rev-vdW-DF2 run on CHCHC(ads) on I-precovered Rh(111) with an I areal density of 3.0 × 10^14 cm⁻², slab area 1.01 × 10⁻¹⁴ cm² per cell finished: d_min(C–Rh), adsorbate C to surface Rh = 1.94 Å, r_max(C–C), adsorbate-internal bonds = 1.44 Å, C–H bond length in the adsorbate = 1.10 Å